Cl1 H2 O6 Rb1 Se2 Zn1 (space group P2/c), S_Cl, in the growth regime where the defect forms most readily by r2SCAN with HSE06 band edges → formation energy at the VBM for charge state +1 4.03 eV, formation energy at the VBM for charge state 0 4.66 eV, formation energy at the VBM for charge state -1 7.48 eV
antifluorite dipotassium hexachloroplatinate, H_i, in the growth regime where the defect forms most readily by r2SCAN+rVV10 with HSE06 band edges → formation energy at the VBM for charge state +1 -0.50 eV, formation energy at the VBM for charge state 0 1.49 eV, formation energy at the VBM for charge state -1 3.90 eV